[DFT-PBEsol] SrMg2Zn2O5 (C2/m) (remark: doubtful: the cell and its end members may not have kept one structure): mixing energy relative to SrMg4O5 and SrZn4O5 in the C2/m structure = -24.89 meV/atom